DFT results

a mean-field microkinetic model on r2SCAN+rVV10//rev-vdW-DF2 (worse than guessing on published processes) run on thermal ALD of Mo on Mo(321) from MoCl5, then N2H4, doses: 10 Pa for 2 s then 100 Pa for 10 s, with 5 s purges (remark: this model missed its lab check; every site acts as a step edge in the model; saturation is unsure, as dense layers rebuild the surface; no growth of Mo, with solid MoCl2 favoured; that may be false, as this functional puts deposition too far uphill) finished: net Mo growth per cycle (100 °C) = 0.00 atoms/nm², net Mo growth per cycle (200 °C) = 0.00 atoms/nm², net Mo growth per cycle (300 °C) = 0.00 atoms/nm²
a mean-field microkinetic model on r2SCAN+rVV10//rev-vdW-DF2 (worse than guessing on published processes) run on thermal ALD of MoSi2 on Si-terminated tetragonal MoSi2(112) from MoCl4, then Si2Cl6, then H2, doses: 10 Pa for 2 s then 100 Pa for 10 s then 100 Pa for 10 s, with 5 s purges (remark: this model missed its lab check; some by-products' volatility is assumed; no growth of MoSi2; that may be false, as this functional puts deposition too far uphill; not yet steady) finished: net Mo growth per cycle (300 °C) = 0.015 atoms/nm², net Si growth per cycle (300 °C) = -0.011 atoms/nm²
a mean-field microkinetic model on r2SCAN+rVV10//rev-vdW-DF2 (worse than guessing on published processes) run on thermal-mode ALD of Mo3Si, step 1 MoO2Br2, step 2 SiHCl3, step 3 H2, on the Si-terminated Mo3Si(110) growth surface, doses: 10 Pa for 2 s then 100 Pa for 10 s then 100 Pa for 10 s, with 5 s purges (remark: this model missed its lab check; some by-products' volatility is assumed; saturation is unsure, as dense layers rebuild the surface; no growth of Mo3Si, with solid SiO2 favoured; that may be false, as this functional puts deposition too far uphill) finished: net Mo growth per cycle (200 °C) = 0.0086 atoms/nm², net Si growth per cycle (200 °C) = 0.017 atoms/nm²